optB88-vdW predicts that Bi substituting for Cu in CuAl2O4 (Fd-3m) (1 in 4) has a density of states within about 0.4 eV of the Fermi level of 0.448 states/eV per atom, a spin polarisation near the Fermi level of -50.65 %, a net spin moment of the cell of 1.806 μB and a largest spin moment on one atom of 0.492 μB.

HSE06 gives $\mathrm{In_{Si}}$ in CaIrAl$_4$Si$_2$ (P4/mmm) (site fraction 1/8) a density of states within about 0.4 eV of the Fermi level of 0.187 states/eV per atom.

r2SCAN predicts that neutral $\mathrm{H_{i}}$ in SrCr$_2$As$_2$ (I4/mmm) (25-atom simulation cell) (remark: not the ground state) has a density of states within about 0.4 eV of the Fermi level of 0.543 states/eV per atom, a spin polarisation near the Fermi level of -1.66 %, a net spin moment of the cell of 29.71 μB and a largest spin moment on one atom of 3.001 μB.

LDA gives Ca$_{10}$Bi$_4$O$_3$ (I4/mmm) a density of states within about 0.4 eV of the Fermi level of 0.476 states/eV per atom.

PBEsol gives ZrNi$_3$Ge$_2$Si$_2$ (Pm) a density of states within about 0.4 eV of the Fermi level of 0.433 states/eV per atom.

PBEsol predicts that Mo$_2$Al$_2$B$_7$C (Fmm2) (distant dopant pair) has a density of states within about 0.4 eV of the Fermi level of 0.278 states/eV per atom and an interaction energy of the pair (negative for attraction) of -0.109 eV.

LDA predicts that $\mathrm{Si_{Ga}}$ (next to 4 As) in InGa$_2$NAs$_2$ (Imm2) (with 25% silicon) has a density of states within about 0.4 eV of the Fermi level of 0.189 states/eV per atom.

PBEsol predicts that $\mathrm{Mn_{Ir}}$ (site 3 of 3) in WIr$_2$Co (Amm2) (site fraction 1/16) has a density of states within about 0.4 eV of the Fermi level of 0.685 states/eV per atom, a spin polarisation near the Fermi level of 1.02 % and a largest spin moment on one atom of 0.393 μB.